[hybrid DFT (HSE06)] Cs2BeAlTiO4(AsO4) [Pc, monoclinic]: net magnetic moment = 0.00 μB/atom
[r2SCAN+rVV10] Nb2O3(SO4)2 [R32, rhombohedral]: net magnetic moment = 0.00 μB/atom
[DFT (r2SCAN)] MgTiRuPt [F-43m]: net magnetic moment = 0.00 μB/atom
[DFT (r2SCAN)] CoRh3 [Pm-3m, cubic]: net magnetic moment = 0.94 μB/atom